First-principles data

Formula	Space group	System	Theory	Remark	Result
Ag2HgGeSeS3	Cm	-	ensemble Monte Carlo (on r2SCAN's valleys corrected by HSE06)	with imaginary phonons left out	mean velocity of electrons over their first 50 nm at 100 kV/cm 3.26 10⁷ cm/s; drift velocity of electrons at 100 kV/cm 0.89 10⁷ cm/s
La2PtCu3 intermetallic	Imm2	-	r2SCAN meta-GGA	-	volume 21 Å³ per atom
Sc3SbTe3	Pm-3m	temperature: 300	r2SCAN meta-GGA	without scattering by electrons; metallic, and in good metals electrons carry most of the heat; the lattice part leaves out scattering by electrons, so may be too high	lattice thermal conductivity in its best direction at 300 K by the Boltzmann equation in r2SCAN 7.29 W/(m K); mean lattice thermal conductivity with one isotope of each element at 300 K by the Boltzmann equation in r2SCAN 7.46 W/(m K); lattice thermal conductivity along a at 300 K by the Boltzmann equation in r2SCAN 7.29 W/(m K); lattice thermal conductivity along b at 300 K by the Boltzmann equation in r2SCAN 7.29 W/(m K); lattice thermal conductivity along c at 300 K by the Boltzmann equation in r2SCAN 7.29 W/(m K)
YZr3Al8 intermetallic	P3m1	-	r2SCAN meta-GGA	-	shear modulus 91 GPa; Young's modulus 214 GPa